a-In–Ga–Zn–O with cation ratio In:Ga:Zn = 1:1:4, O atom (bonded to 4 Zn; 2.92 Å from the defect) at interstitial H (charge +1; as a hydroxyl; nearest metals Zn at 2.3 Å, Zn at 2.4 Å, Zn at 2.4 Å, Zn at 2.6 Å and Zn at 2.7 Å) by r2SCAN (remark: not checked against measurements; a learned potential made the glass; includes a lasting rearrangement of the glass; without the cell's charged background, about 0.2 eV higher per unit of positive charge; with the core hole its sign may differ) => initial-state O 1s binding energy relative to the average for oxygen in the defect-free film 0.36 eV, initial-state ΔBE(O 1s) vs. the same atom without the defect 0.10 eV
pristine molybdenum (110) substrate, surface Mo atom (bonded to H and 10 Mo; level with the adsorbate-free surface's top heavy atom; one of 2 alike) beside the adsorbed product of the step Et* → CH2=CH2* + H* (earlier: Et is adsorbed alone), areal coverage of 0.89 per square nanometer by RPBE ΔSCF on r2SCAN+rVV10 geometries (remark: the product may have lower forms) => Mo 3d5/2 BE (vs. E_F, one-point calibration to experiment) 227.71 eV, XPS chemical shift of Mo 3d5/2 from the substrate component -0.18 eV
α-cristobalite SiO2(101) with 4.9 single silanols per nm², reaction O-SiMe3* + ZnEt2 → O-ZnEt* + SiMe3Et (inhibitor's displacement; following O-H* + SiMe3(NMe2) → O-SiMe3* + HNMe2; the grafted Si is bonded to one O of the surface), 1.63 nm² cell by ωB97M-V//r2SCAN+rVV10 (remark: not checked against measurements) => E_ads before reaction (negative = bound) -0.75 eV, reaction energy after desorption of the gaseous product, relative to the separated reactants 0.08 eV, reaction energy from separated reactants to adsorbed products, before desorption -0.50 eV, E_des of the gaseous product 0.57 eV
a-In–Ga–Zn–O with cation ratio In:Ga:Zn = 3:1:1, O atom (bonded to 3 In and 1 Ga at 1.93 to 2.35 Å) (the lower in coupling of 2 such), defect-free, melt-quenched sample 2 by r2SCAN (remark: such values missed their lab check; a learned potential made the glass) => C_Q(¹⁷O) -3.20 MHz, asymmetry parameter of the nuclear quadrupole interaction 0.41
•C≡Si3 center with H added close to the interface of SiO2 with (11-20)-oriented 4H-SiC, 0.9 Å from interface 1, 4H-SiC side by HSE06 (remark: one site in one model; a lower structure may be missing; this method missed its lab check) => passivation energy (negative if exothermic) relative to molecular H2, for E_F at the 4H-SiC mid-gap -2.20 eV
O_i defect in amorphous In-Ga-Zn oxide, cation ratio In:Ga:Zn = 4:2:3, O_a–O_b peroxo species when q = 0, r(O_a–Zn) = 1.91 Å, r(O_a–In) = 2.18 Å, r(O_b–In) = 2.22, 2.28, 2.31 Å by r2SCAN (remark: a learned potential made the glass; not checked against measurements, and a related check on crystals missed; the RPA puts such levels lower in energy; one site in one model) => (0/-2) charge transition level below the CBM 0.91 eV
amorphous InGaZnO4 with 6.9 OH per nm², In atom (in C2H7InNO; bonded to O and N, and to 2 O of the surface) of the adsorbed product of the step O-In(NMe2)2* + H2O → O-In(NMe2)(OH)* + HNMe2 (earlier: In(NMe2)3 monomer binds at O-H and loses NMe2 as HNMe2), coverage 0.86 per nm² by r2SCAN+rVV10 (remark: one small patch, and a learned potential made the glass; the surface is metastable, as it has a lower form; the product may have lower forms) => In–O bond length 2.04 Å, In–N bond length 2.23 Å, shortest In–O_surf bond distance 2.02 Å, distance from In to the farthest surface O atom bonded to it 2.09 Å, height z (z = 0 at the top heavy atom of the adsorbate-free surface) -0.3 Å
GaAs(111)B-2×2 free of foreign adsorbates, reaction GaCl(g) → GaCl* (adsorption of a growth species), 1.66 nm² surface cell by r2SCAN+rVV10 (remark: not checked against measurements; a bond of the slab itself opens) => energy of adsorption (negative when energetically favourable) -1.16 eV
second transition state in the aqueous cleavage of the Si-N bond of Si(NH2)2F-NHSiH3 (a cluster model of silicon nitride) by acid hydrolysis with H3O⁺, 3 further explicit waters, etchant at 1 mol/L, associative path; at this point: H transfer by ωB97M-V/SMD//B3LYP-D4 => Si(central)–N(leaving) Wiberg index 0.72, intrinsic atomic orbital partial charge on the central silicon atom 1.81 e, IAO charge on the leaving N -1.17 e
a-InZnO (In:Zn = 1:3), O atom (of a hydroxyl; neighbours Zn at 1.94 Å (which has 4 O), Zn at 1.97 Å (4 O), Zn at 2.09 Å (4 O); H at 1.015 Å; 1.02 Å from the defect) at interstitial H (charge +1; as a hydroxyl; nearest metals Zn at 2.4 Å, Zn at 2.5 Å, Zn at 2.5 Å, Zn at 2.5 Å and In at 2.6 Å) by LAK ΔSCF on r2SCAN geometries (remark: a learned potential made the glass; without the cell's charged background, about 0.2 eV higher per unit of positive charge) => oxygen 1s core-level binding energy minus its mean value in the film without defects 1.76 eV
gaseous GeCl(OtBu), name: (tert-butoxo)chlorogermanium by ωB97M-V//ωB97X-D3(BJ) (remark: not checked against measurements) => adiabatic electron affinity E_ea 0.80 eV
gas-phase ion-pair process e⁻ + Si(SH)4 → Si(SH)3⁺ + SH⁻ + e⁻ by ωB97M-V//ωB97X-D3(BJ) (remark: not checked against measurements) => thermochemical threshold E_th(0 K) 8.07 eV